First-principles data

bare (001) surface of monoclinic HfO2, surface Hf atom (bonded to 6 O; 0.8 Å below the adsorbate-free surface's top heavy atom) beside intact adsorbed SiMe3Cl, coverage 0.95 per nm² by HSE06 ΔSCF on r2SCAN+rVV10 geometries (remark: its lab check passed, but had no case like this; the surface is metastable, as it has a lower form; at best metastable, as a reacted form is lower; a bond of the surface opens; less sure for a transition metal in a compound) => core-level Hf 4f7/2 binding-energy shift (relative to the substrate's own line) -0.21 eV